Within DD-r2SCAN, an interstitial N atom (Nᵢ) in monoclinic indium gallium zinc oxide InGaZnO₄ (space group P2/m) (cation-ordered structure, total magnetic moment 1 μB for q = +2 and 2 μB for q = +1, metastable configuration at q = +2) (remark: one charge is never the lowest (negative U); such barriers missed their lab check, and real ones can be far lower) is found to have a classical electron trapping barrier from configuration-coordinate potential energy curves, defect charge +2 before capture of 0.60 eV. Within DD-r2SCAN, Hf on Al's site in α-Al2O3 (space group R-3c) (net spin 1 μB at charge 0 and 0 μB at charge -1) (remark: a lower electronic state was found; one vibration describes it poorly; such barriers missed their lab check, and real ones can be far lower) is found to have a classical electron trapping barrier from configuration-coordinate potential energy curves, defect charge 0 before capture of 0.25 eV and a ΔEb for e⁻ capture (Marcus), initial charge state 0 of 0.09 eV. N incorporated on the O sublattice (N(O)) in baddeleyite-type HfO₂ (O site with 3 Hf ligands, mean bond length 2.08 Å, net spin moment 0 μB when the charge is +1 and 1 μB when it is 0) was studied in DFT (r2SCAN) (remark: one charge is never the lowest (negative U); a lower electronic state was found; one vibration describes it poorly; the host also self-traps holes; such barriers missed their lab check, and real ones can be far lower), where its classical barrier for hole capture at charge state 0 (configuration-coordinate diagram) equals 0.39 eV. Within hybrid DFT (HSE06), Mo on Si's site in 4H-SiC (space group P63mc) (on the quasi-cubic site of Si, net spin 1 μB at charge +1 and 2 μB at charge 0) (remark: such barriers missed their lab check, and real ones can be far lower) is found to have a classical electron trapping barrier from configuration-coordinate potential energy curves, defect charge +1 before capture of 2.32 eV, a ΔEb for e⁻ capture (Marcus), initial charge state +1 of 1.94 eV and a Marcus barrier for hole capture in charge state 0 of 0.55 eV.